- HCHO* → HCO* + H* on acac-precovered Ir(111) (3.1 acac/nm²), 1.61 nm² cell, acac: acetylacetonate: RPBE//rev-vdW-DF2 (remark: the layer has a lower arrangement that the search missed; the layer rearranges into a higher form than its reference, and a lower one may exist; the search may have missed a lower arrangement of the layer; the saddle is mainly another motion than the bond's breaking; the clean surface's cell may differ in width; the clean surface's value is doubtful) ΔE_TS relative to the clean surface (gas-phase reference for both) 0.50 eV
- HCOOH* → HCOO* + H* on Mo(110) precovered with 4.5 N(CH3)2/nm², in-plane cell area 1.12 nm²: optB88-vdW//rev-vdW-DF2 (remark: the same calculation in rev-vdW-DF2 missed its lab check on clean surfaces' barriers; the barrier may be too high, as the path starts above the reactants' lowest state; the layer rearranges into a higher form than its reference, and a lower one may exist) ΔE_TS relative to the clean surface (gas-phase reference for both) 0.40 eV
- formation of SiH3SiH2SiH2* and H* from Si3H8* on the Co/Si-terminated CoSi(100) slab with CO preadsorbed at a surface density of 3.4 nm⁻², in-plane cell area 1.17 nm²: optB88-vdW//rev-vdW-DF2 (remark: the same calculation in rev-vdW-DF2 missed its lab check on clean surfaces' barriers; the clean surface's value is doubtful) ΔE_TS relative to the clean surface (gas-phase reference for both) 0.87 eV
- the reaction SiH2I2* → SiHI2* + H* on Si-terminated PtSi(011) (axes b < a < c) precovered with 6.3 Cl per nm², 1.58 nm² cell: r2SCAN+rVV10//rev-vdW-DF2 (remark: the same calculation in rev-vdW-DF2 missed its lab check on clean surfaces' barriers; the surface itself rearranges; it binds differently on the clean surface) ΔE_TS relative to the clean surface (gas-phase reference for both) 1.22 eV
- reaction Ru(C6H6)(chd)* → Ru(cyclo[CH2CHCHCHCHCH])(C6H6)* + H* on Al-terminated RuAl(100) precovered with 22.3 Ru per nm², 1.61 nm² cell, chd: 1,3-cyclohexadiene: r2SCAN+rVV10//rev-vdW-DF2 (remark: the same calculation in rev-vdW-DF2 missed its lab check on clean surfaces' barriers; the barrier may be far too high, as the path may not begin at the reactant's lowest pose; the saddle has no imaginary mode on a rigid slab; the program warned about an electronic state; the search may have missed a lower arrangement of the layer; DFT didn't follow the whole path; it binds differently on the clean surface) ΔE_TS relative to the clean surface (gas-phase reference for both) -5.86 eV
- reaction Ru(CH2CHCHCH2)(PhEt)* → Ru(CH2CHCHCH)(PhEt)* + H* on Ru(0001) precovered with 1.3 PhEt per nm², 1.59 nm² cell, PhEt: ethylbenzene: optB88-vdW//rev-vdW-DF2 (remark: the same calculation in rev-vdW-DF2 missed its lab check on clean surfaces' barriers) ΔE_TS relative to the clean surface (gas-phase reference for both) 0.75 eV
- reaction Ni(CH2CHCH2)(Cp)* → Ni(CH2CHCH2)* + (Cp)* on Al/Ni-terminated NiAl(110) precovered with 12.8 Al per nm², in-plane cell area 0.94 nm²: RPBE//rev-vdW-DF2 (remark: the barrier may be far too high, as the path may not begin at the reactant's lowest pose; the saddle has no imaginary mode on a rigid slab; DFT didn't follow the whole path; it binds differently on the clean surface; the clean surface's value is doubtful) ΔE_TS relative to the clean surface (gas-phase reference for both) -1.66 eV
- reaction Cu(P(CH3)3)(acac)* → Cu(P(CH3)3)* + acac* on Al-terminated θ-CuAl2(001) precovered with 5.5 CH3 per nm², 1.83 nm² cell, acac: acetylacetonate: rev-vdW-DF2 (remark: this method missed its lab check on clean surfaces' barriers; the surface itself rearranges; the layer rearranges into a higher form than its reference, and a lower one may exist; only an estimate, as no saddle converged; the clean surface's value is doubtful) ΔE_TS relative to the clean surface (gas-phase reference for both) 0.74 eV
- surface reaction CH3OH* → CH3O* + H* on the (111) face of rhodium at an initial methylcyclopentadienyl (MeCp) coverage of 1.9 nm⁻², in-plane cell area 1.57 nm²: r2SCAN+rVV10//rev-vdW-DF2 (remark: the same calculation in rev-vdW-DF2 missed its lab check on clean surfaces' barriers; the slab's lower magnetic state isn't used; it binds differently on the clean surface; the clean surface's cell may differ in width) ΔE_TS relative to the clean surface (gas-phase reference for both) -0.06 eV
- SiHCl3* → SiHCl2* + Cl* on Si-terminated RhSi(011) (MnP type, b < a < c) with 10.1 F nm⁻² preadsorbed, in-plane cell area 1.58 nm²: r2SCAN+rVV10//rev-vdW-DF2 (remark: the same calculation in rev-vdW-DF2 missed its lab check on clean surfaces' barriers; the layer has a lower arrangement that the search missed; the surface itself rearranges; counts from the reactant's rearranged layer; the top may be too high, as its layer is in a higher form than the reactant's; may include a further rebuilding of the surface; the clean surface's value is doubtful; it binds differently on the clean surface) ΔE_TS relative to the clean surface (gas-phase reference for both) 1.79 eV
- Si2Cl6* dissociation to 2 SiCl3* on the Si termination of NbSi2(10-12), precovered with 7.8 Cl per nm², in-plane cell area 1.53 nm²: RPBE//rev-vdW-DF2 (remark: the surface itself rearranges; counts from the reactant's rearranged layer; the top may be too high, as its layer is in a higher form than the reactant's; the clean surface's value is doubtful; only an estimate, as no saddle converged) ΔE_TS relative to the clean surface (gas-phase reference for both) 4.98 eV
- decomposition of surface-bound TiF4 to surface-bound TiF3 and F on Al-terminated Al3Ti(110) bearing an F precoverage of 15.0 per nm², in-plane cell area 1.4 nm²: r2SCAN+rVV10//rev-vdW-DF2 (remark: the same calculation in rev-vdW-DF2 missed its lab check on clean surfaces' barriers; the layer has a lower arrangement that the search missed; the surface itself rearranges; the layer rearranges into a higher form than its reference, and a lower one may exist; may include a further rebuilding of the surface; a lower path, on which other bonds change too, may exist; only an estimate, as no saddle converged; it binds differently on the clean surface) ΔE_TS relative to the clean surface (gas-phase reference for both) 3.66 eV
- the reaction Ta(CH3)3Cl2* → Ta(CH3)3Cl* + Cl* on Si-terminated TaSi2(10-12) precovered with 6.5 CH3 per nm², 1.53 nm² cell: RPBE//rev-vdW-DF2 (remark: the saddle has no imaginary mode on a rigid slab; the surface itself rearranges; the layer rearranges into a higher form than its reference, and a lower one may exist; it binds differently on the clean surface) ΔE_TS relative to the clean surface (gas-phase reference for both) 3.40 eV
- reaction NiCp2* → Ni(Cp)* + (Cp)* on Ni/Si-terminated NiSi(111) precovered with 5.2 CH3 per nm², in-plane cell area 1.54 nm²: r2SCAN+rVV10//rev-vdW-DF2 (remark: the same calculation in rev-vdW-DF2 missed its lab check on clean surfaces' barriers; a lower path, on which other bonds change too, may exist; DFT didn't follow the whole path; the saddle is mainly another motion than the bond's breaking; the clean surface's value is doubtful) ΔE_TS relative to the clean surface (gas-phase reference for both) 1.68 eV
- WO2Cl2(ads) → WO2Cl(ads) + Cl(ads) on WSi2(112) (tetragonal, Si termination, W precoverage 18.5 nm⁻²), in-plane cell area 1.24 nm²: RPBE//rev-vdW-DF2 (remark: the surface itself rearranges; the layer is metastable; the clean surface's value is doubtful) ΔE_TS relative to the clean surface (gas-phase reference for both) -5.08 eV
- decomposition of adsorbed MoBr4 to adsorbed MoBr3 and adsorbed Br on silicon-terminated Mo3Si(110) with 8.9 preadsorbed silicon atoms per square nanometer, in-plane cell area 1.35 nm²: rev-vdW-DF2 (remark: this method missed its lab check on clean surfaces' barriers; the saddle has no imaginary mode on a rigid slab; the clean surface was searched harder than the layer) ΔE_TS relative to the clean surface (gas-phase reference for both) 0.82 eV
- elementary step SiCl4(ads) → SiCl3(ads) + Cl(ads) on CH2CHCH2-precovered (2.9 nm⁻²) δ-Ni2Si(100) with Ni termination, indexed in the b < a < c setting, in-plane cell area 1.05 nm²: r2SCAN+rVV10//rev-vdW-DF2 (remark: the same calculation in rev-vdW-DF2 missed its lab check on clean surfaces' barriers; the layer rearranges into a higher form than its reference, and a lower one may exist; it binds differently on the clean surface; the clean surface's value is doubtful) ΔE_TS relative to the clean surface (gas-phase reference for both) 1.11 eV
- reaction Ti(N(CH3)2)2Cl2* → Ti(CH3NCH2)(N(CH3)2)Cl2* + H* on Al-terminated γ-TiAl(110) precovered with 7.3 Cl per nm², in-plane cell area 1.37 nm²: RPBE//rev-vdW-DF2 (remark: the layer has a lower arrangement that the search missed; the barrier may be too high, as the path starts above the reactants' lowest state; the surface itself rearranges; counts from the reactant's rearranged layer; the top may be too high, as its layer is in a higher form than the reactant's; the search may have missed a lower arrangement of the layer; may include a further rebuilding of the surface; the layer is metastable; the barrier may be too low, as DFT didn't follow the whole path; it binds differently on the clean surface) ΔE_TS relative to the clean surface (gas-phase reference for both) 1.90 eV
- Mo(CO)6* splitting into Mo(CO)5* and CO* on the (112) facet of tetragonal MoSi2, Si-terminated, with 4.8 I per nm² preadsorbed, in-plane cell area 1.65 nm²: r2SCAN+rVV10//rev-vdW-DF2 (remark: the same calculation in rev-vdW-DF2 missed its lab check on clean surfaces' barriers; it binds differently on the clean surface) ΔE_TS relative to the clean surface (gas-phase reference for both) 0.63 eV
- H2(ads) → 2 H(ads) on Al/Sc-terminated Al3Sc(111), CH3 precoverage 8.6 nm⁻², in-plane cell area 1.16 nm²: rev-vdW-DF2 (remark: this method missed its lab check on clean surfaces' barriers; it binds differently on the clean surface) ΔE_TS relative to the clean surface (gas-phase reference for both) 0.36 eV